| compound | symmetry | system | method | result |
|---|---|---|---|---|
| Ba1 O6 Sn1 Sr1 Zr1 | No. 216 | -1.5% uniaxial strain along [001] | DFT-PBEsol | average volume per atom 13.9 Å³/atom |
| Hf6NiSb2 | P-62m | -0.5% biaxial strain in the (0001) plane | PET-OMat-S (machine-learned potential) | average volume per atom 20.7 Å³/atom |
| ordered PtGe0.25Si0.75 | No. 36 | - | DFT-PBE | formation enthalpy -0.59 eV/atom |
| Ge1 Hf1 O8 Si1 Zr1 | No. 82 | -1.6% biaxial strain in the (001) plane | DFT-PBE | orientationally averaged effective hole mass (harmonic average) 1.556 m_0; E_strain 7.747 meV/atom; average in-plane stress (tensile positive) -7.564 GPa |